First-principles data

c-indium oxide, Zn_In-N_O pair
functional: PBE0
(4+/3+) thermodynamic transition level above the valence band edge: 1.28 eV
(3+/2+) thermodynamic transition level above the valence band edge: 1.64 eV
(2+/+) thermodynamic transition level above the valence band edge: 2.38 eV
(+/-) thermodynamic transition level above the valence band edge: 2.61 eV